Calculated properties

compound & symmetry & system & functional & result \\
\hline
YScAl$_2$O$_6$ & P$\bar{3}$m1 & ε$_{biax}$ = +1% in the (10$\bar{1}$0) plane, all other strains zero & PET-OMat-S (machine-learned potential) & energy relative to the unstrained structure 2.914 meV/atom; mean in-plane stress σ$_∥$ (positive = tensile) 4.020 GPa \\
BaNi$_2$AsSb & I4mm & [001] axis strained uniaxially by +3% & r²SCAN & D(E) averaged from about 0.2 eV below to about 0.2 eV above E$_F$ 0.680 states/eV per atom \\
ReMoS$_4$ & P$\bar{6}$m2 & - & rev-vdW-DF2 & D(E) averaged from about 0.2 eV below to about 0.2 eV above E$_F$ 0.619 states/eV per atom \\
AuLi$_2$AsTe$_4$ & P$\bar{4}$2m & - & PBE & D(E) averaged from about 0.2 eV below to about 0.2 eV above E$_F$ 0.368 states/eV per atom \\